[DFT-LDA] Mg2Rh (P-62m): density of states within about 0.4 eV of the Fermi energy = 0.346 states/eV per atom
[hybrid DFT (HSE06)] Mg₄La₂IrRh (Amm2, No. 38), Li-on-Mg substitution (next to 2 Ir, 5 La, 4 Mg and 1 Rh), 1 in every 12 substituted: density of states within about 0.4 eV of the Fermi energy = 0.519 states/eV per atom
[hybrid DFT (HSE06)] Ta₁₀Nb₃ (P-1, No. 2), neutral vacancy on the Nb sublattice (site 2 of 2), 26-atom simulation cell: density of states within about 0.4 eV of the Fermi energy = 1.034 states/eV per atom
[DFT-LDA] Cu₃SbSe₄ (I-42m, No. 121): density of states within about 0.4 eV of the Fermi energy = 0.373 states/eV per atom
[DFT (PBEsol)] Ti4N (Cmmm), neutral Ti vacancy (14-fold site), 30-atom cell: density of states within about 0.4 eV of the Fermi energy = 0.985 states/eV per atom
[BEEF-vdW] spinel FeV₂O₄, Ti-on-vanadium substitution, 1 in every 8 substituted: density of states within about 0.4 eV of the Fermi energy = 0.711 states/eV per atom, spin polarization P close to the Fermi level = -91.30 %, total spin magnetic moment of the cell = 1.007 μ_B, maximum site-projected spin moment = 3.376 μ_B
[LDA (VWN)] ZrRuNiIn (F-43m, No. 216): density of states within about 0.4 eV of the Fermi energy = 0.675 states/eV per atom
[hybrid DFT (HSE06)] La₂Rh₃AuSb₄ (P-4m2, No. 115), neutral Au-on-Sb antisite defect (site 3 of 3), 30-atom simulation cell: density of states within about 0.4 eV of the Fermi energy = 0.384 states/eV per atom